First-principles data

Crystal & Symmetry & Case & Theory & Remark & Electronic density of states near the Fermi level (within about 0.4 eV) [states/eV per atom] & Spin polarisation near the Fermi level [%] & net magnetic moment of the simulation cell (spin only) [μB] & Largest single-site spin moment (m$_{max}$) [μB] \\
\hline
MnSnSb$_{2}$O$_{8}$ & Cmmm & neutral missing antimony atom, supercell size: 24 atoms & HSE06 hybrid DFT & not the ground state & 0.091 & 90.56 & 5 & 2.816 \\